{"formula": "Ti4S3SeTe4", "sg": "P3m1", "case": "on the lattice of Mo4S3SeTe4", "xc": "r2SCAN+rVV10", "remark": "doubtful", "density of states within about 0.4 eV of the Fermi level [states/eV per atom]": 0.722}
{"formula": "CaLi2AsP", "sg": "Fmm2, #42", "case": "Fmm2 site ordering", "xc": "WC", "density of states within about 0.4 eV of the Fermi level [states/eV per atom]": 0.177}
{"formula": "HfZr2PdNi3Sb4", "sg": "Pm", "case": "+1.6% biaxial strain in the (001) plane", "xc": "HSE06", "density of states within about 0.4 eV of the Fermi level [states/eV per atom]": 0.312}
{"formula": "ordered Hf1.5Ti0.5O", "sg": "C2/m, #12", "xc": "PBEsol", "density of states within about 0.4 eV of the Fermi level [states/eV per atom]": 0.431, "shear modulus (Hill average) [GPa]": 116.5, "Young's modulus (Hill average) [GPa]": 288.5, "Poisson's ratio (Hill average)": 0.238, "longitudinal speed of sound in a polycrystal [km/s]": 5.315, "transverse speed of sound in a polycrystal [km/s]": 3.117}
{"formula": "NbHf3O8", "sg": "P-4m2, #115", "case": "biaxial ε_∥ = -2.25%, (001) plane", "xc": "MS2", "remark": "doubtful: the average over energy may be far from the value at the Fermi level itself, and can even change the other way", "density of states within about 0.4 eV of the Fermi level [states/eV per atom]": 0.330}
{"formula": "FeNb2Ta3", "sg": "Cmmm, #65", "case": "FM spin arrangement", "xc": "HSE06", "density of states within about 0.4 eV of the Fermi level [states/eV per atom]": 0.927, "spin polarisation near the Fermi level [%]": 2.68, "largest spin moment on one atom [μB]": 2.812}
{"formula": "Zr4S2Se5Te", "sg": "P3m1, #156", "case": "biaxial ε_∥ = -1%, (0001) plane", "xc": "HSE06+D3(BJ)", "density of states within about 0.4 eV of the Fermi level [states/eV per atom]": 0.151}
{"formula": "NiTi", "sg": "P31m", "case": "at 2 GPa", "xc": "r2SCAN", "density of states within about 0.4 eV of the Fermi level [states/eV per atom]": 0.914, "spin polarisation near the Fermi level [%]": 21.71, "largest spin moment on one atom [μB]": 0.366}
{"formula": "ZrHf4S9Te", "sg": "P3m1, #156", "case": "ε_biax = +1% in the (0001) plane, all other strains zero", "xc": "SCAN+rVV10", "density of states within about 0.4 eV of the Fermi level [states/eV per atom]": 0.192}
{"formula": "NbTiHf4N6", "sg": "P3m1, #156", "case": "+3.6% shear deformation between [0001] and [1-100]", "xc": "r2SCAN", "density of states within about 0.4 eV of the Fermi level [states/eV per atom]": 0.325, "energy relative to the unstrained cell [meV/atom]": 9.768, "shear stress [GPa]": 7.867}
{"formula": "Pd7NiB4", "sg": "Cm, #8", "case": "-2.4% axial strain in the [001] direction", "xc": "HSE06", "density of states within about 0.4 eV of the Fermi level [states/eV per atom]": 0.210}
{"formula": "Au7PdCu", "sg": "P-31m, #162", "xc": "WC", "density of states within about 0.4 eV of the Fermi level [states/eV per atom]": 0.359}
{"formula": "ZnPt2Fe", "sg": "Pmmm, #47", "case": "++− spin pattern", "xc": "PBEsol", "density of states within about 0.4 eV of the Fermi level [states/eV per atom]": 0.809, "spin polarisation near the Fermi level [%]": -7.56, "largest spin moment on one atom [μB]": 3.032, "energy relative to the parallel start [meV per Fe atom]": 98.28}
{"formula": "Cu4CdCaO6", "sg": "Pmm2, #25", "xc": "r2SCAN+D3(BJ)", "density of states within about 0.4 eV of the Fermi level [states/eV per atom]": 0.286}
{"formula": "La2Pt8P", "sg": "Amm2", "case": "+2.4% uniaxial strain along [100], other dimensions held", "xc": "PBEsol", "density of states within about 0.4 eV of the Fermi level [states/eV per atom]": 0.469, "energy relative to the unstrained cell [meV/atom]": 9.377, "uniaxial stress, positive in tension [GPa]": 6.714}
{"formula": "AlTi3N2 MAX phase", "xc": "r2SCAN", "density of states within about 0.4 eV of the Fermi level [states/eV per atom]": 0.439, "shear modulus (Hill average) [GPa]": 136.1, "Young's modulus (Hill average) [GPa]": 330.5, "elastic constant C11 [GPa]": 371.3, "elastic constant C12 [GPa]": 93.81, "elastic constant C13 [GPa]": 112.8}